Computed values

O₇PbTi₃ (P2₁/m, No. 11) | r²SCAN | band gap's slope at 300 K (by vibrations at a fixed lattice) -0.44 meV/K | band gap's zero point shift (by vibrations at a fixed lattice) -507 meV | band gap's shift at 300 K (by vibrations at a fixed lattice) -575 meV
orthorhombic CaZrO3 (Pnma) | r²SCAN | band gap's slope at 300 K (by thermal expansion) -0.06 meV/K | band gap's zero point shift (by thermal expansion) -15 meV | band gap's shift at 300 K (by thermal expansion) -24 meV
9R perovskite barium metasilicate | r²SCAN | band gap's slope at 300 K (by vibrations at a fixed lattice) -0.71 meV/K | band gap's zero point shift (by vibrations at a fixed lattice) -585 meV | band gap's shift at 300 K (by vibrations at a fixed lattice) -685 meV
HgP₂ (Pna2₁, No. 33) | r²SCAN | band gap's slope at 300 K (by thermal expansion) -0.26 meV/K | band gap's zero point shift (by thermal expansion) -33 meV | band gap's shift at 300 K (by thermal expansion) -89 meV
3R-molybdenum diselenide (R3m, No. 160) | r²SCAN | band gap's slope at 300 K (by vibrations at a fixed lattice) -0.20 meV/K | band gap's zero point shift (by vibrations at a fixed lattice) -32 meV | band gap's shift at 300 K (by vibrations at a fixed lattice) -73 meV
AgCdCuS₄Si (I-4, No. 82) | r²SCAN | band gap's slope at 300 K (by thermal expansion) -0.09 meV/K | band gap's zero point shift (by thermal expansion) -23 meV | band gap's shift at 300 K (by thermal expansion) -39 meV
chalcopyrite ZnSiAs2 (I-42d) | r²SCAN | band gap's slope at 300 K (by thermal expansion) -0.02 meV/K | band gap's zero point shift (by thermal expansion) 5 meV | band gap's shift at 300 K (by thermal expansion) -2 meV
MgSe₈Zn₇ (F-43m, No. 216) | r²SCAN | band gap's slope at 300 K (by vibrations at a fixed lattice) -0.34 meV/K | band gap's zero point shift (by vibrations at a fixed lattice) -70 meV | band gap's shift at 300 K (by vibrations at a fixed lattice) -146 meV
rock-salt MgSe (Fm-3m) | r²SCAN | band gap's slope at 300 K (by vibrations at a fixed lattice) -0.36 meV/K | band gap's zero point shift (by vibrations at a fixed lattice) -135 meV | band gap's shift at 300 K (by vibrations at a fixed lattice) -197 meV
chalcopyrite zinc tin phosphide (I-42d, No. 122) | r²SCAN | band gap's slope at 300 K (by vibrations at a fixed lattice) -0.29 meV/K | band gap's zero point shift (by vibrations at a fixed lattice) -50 meV | band gap's shift at 300 K (by vibrations at a fixed lattice) -110 meV
MoO₁₂Y₆ (R-3, No. 148) | r²SCAN | band gap's slope at 300 K (by thermal expansion) 0.04 meV/K | band gap's zero point shift (by thermal expansion) 12 meV | band gap's shift at 300 K (by thermal expansion) 20 meV
tetragonal silver thiogallate | r²SCAN | band gap's slope at 300 K -0.24 meV/K | band gap's zero point shift -99 meV | band gap's shift at 300 K -130 meV | band gap's change from 0 to 300 K -31 meV | mean electronic permittivity 6.20 [lab value: electronic permittivity 5.7 (chalcopyrite)]
Ag2SiS3 (P21/c) | r²SCAN | band gap's slope at 300 K (by vibrations at a fixed lattice) -0.51 meV/K | band gap's zero point shift (by vibrations at a fixed lattice) -117 meV | band gap's shift at 300 K (by vibrations at a fixed lattice) -228 meV
β-ZnP2 (P21/c) | r²SCAN | band gap's slope at 300 K (by thermal expansion) 0.00 meV/K | band gap's zero point shift (by thermal expansion) -1 meV | band gap's shift at 300 K (by thermal expansion) -1 meV
Ag₂AlGaSe₄ (I-4, No. 82) | r²SCAN | band gap's slope at 300 K (by vibrations at a fixed lattice) -0.13 meV/K | band gap's zero point shift (by vibrations at a fixed lattice) -52 meV | band gap's shift at 300 K (by vibrations at a fixed lattice) -69 meV
CuPt-ordered AsIn₂P | r²SCAN | band gap's slope at 300 K (by thermal expansion) -0.07 meV/K | band gap's zero point shift (by thermal expansion) -20 meV | band gap's shift at 300 K (by thermal expansion) -28 meV
double perovskite La₂O₆PtZn | r²SCAN | band gap's slope at 300 K -0.64 meV/K | band gap's zero point shift -374 meV | band gap's shift at 300 K -471 meV | band gap's change from 0 to 300 K -97 meV | mean electronic permittivity 5.80
Ba3TeSe2 (Immm) | r²SCAN | band gap's slope at 300 K -0.36 meV/K | band gap's zero point shift -92 meV | band gap's shift at 300 K -167 meV | band gap's change from 0 to 300 K -75 meV | mean electronic permittivity 5.00
Ca₂O₃Sr (P-3m1, No. 164) | r²SCAN | band gap's slope at 300 K -0.30 meV/K | band gap's zero point shift -362 meV | band gap's shift at 300 K -390 meV | band gap's change from 0 to 300 K -28 meV | mean electronic permittivity 3.50
zinc-blende AlP (F-43m) | r²SCAN | band gap's slope at 300 K (by vibrations at a fixed lattice) -0.35 meV/K | band gap's zero point shift (by vibrations at a fixed lattice) -102 meV | band gap's shift at 300 K (by vibrations at a fixed lattice) -167 meV
MgCd7Te8 (F-43m) | r²SCAN | band gap's slope at 300 K (by vibrations at a fixed lattice) -0.33 meV/K | band gap's zero point shift (by vibrations at a fixed lattice) -44 meV | band gap's shift at 300 K (by vibrations at a fixed lattice) -124 meV
marcasite-type RuTe2 (Pnnm) | r²SCAN | band gap's slope at 300 K (by vibrations at a fixed lattice) -0.23 meV/K | band gap's zero point shift (by vibrations at a fixed lattice) -41 meV | band gap's shift at 300 K (by vibrations at a fixed lattice) -88 meV
perovskite GaO₃Y (Pnma, No. 62) | r²SCAN | band gap's slope at 300 K (by vibrations at a fixed lattice) -0.74 meV/K | band gap's zero point shift (by vibrations at a fixed lattice) -489 meV | band gap's shift at 300 K (by vibrations at a fixed lattice) -602 meV
high-temperature clinoenstatite (magnesium metasilicate) (C2/c, No. 15) | r²SCAN | band gap's slope at 300 K (by thermal expansion) -0.08 meV/K | band gap's zero point shift (by thermal expansion) -44 meV | band gap's shift at 300 K (by thermal expansion) -54 meV
wurtz-stannite CdCu₂S₄Si | r²SCAN | band gap's slope at 300 K (by vibrations at a fixed lattice) -0.22 meV/K | band gap's zero point shift (by vibrations at a fixed lattice) -75 meV | band gap's shift at 300 K (by vibrations at a fixed lattice) -113 meV
MgGaAlTe3Se (P1) | r²SCAN | band gap's slope at 300 K (by vibrations at a fixed lattice) -0.64 meV/K | band gap's zero point shift (by vibrations at a fixed lattice) -94 meV | band gap's shift at 300 K (by vibrations at a fixed lattice) -234 meV
Y6WO12 (R-3) | r²SCAN | band gap's slope at 300 K (by vibrations at a fixed lattice) -0.99 meV/K | band gap's zero point shift (by vibrations at a fixed lattice) -934 meV | band gap's shift at 300 K (by vibrations at a fixed lattice) -1116 meV
As₄BeCdGe₂ (I-4, No. 82) | r²SCAN | band gap's slope at 300 K (by vibrations at a fixed lattice) -0.27 meV/K | band gap's zero point shift (by vibrations at a fixed lattice) -41 meV | band gap's shift at 300 K (by vibrations at a fixed lattice) -99 meV
MgCdSi2As4 (I-4) | r²SCAN | band gap's slope at 300 K (by vibrations at a fixed lattice) -0.37 meV/K | band gap's zero point shift (by vibrations at a fixed lattice) -63 meV | band gap's shift at 300 K (by vibrations at a fixed lattice) -139 meV
PbFCl-type yttrium fluorosulfide | r²SCAN | band gap's slope at 300 K (by thermal expansion) 0.10 meV/K | band gap's zero point shift (by thermal expansion) 18 meV | band gap's shift at 300 K (by thermal expansion) 38 meV
6H-silicon carbide | r²SCAN | band gap's slope at 300 K -0.20 meV/K | band gap's zero point shift -207 meV | band gap's shift at 300 K -235 meV | band gap's change from 0 to 300 K -28 meV | mean electronic permittivity 6.60 [lab value: electronic permittivity 6.7 (6H, 300 K)]
strontium orthogermanate (P2₁/c, No. 14) | r²SCAN | band gap's slope at 300 K (by thermal expansion) -0.25 meV/K | band gap's zero point shift (by thermal expansion) -47 meV | band gap's shift at 300 K (by thermal expansion) -100 meV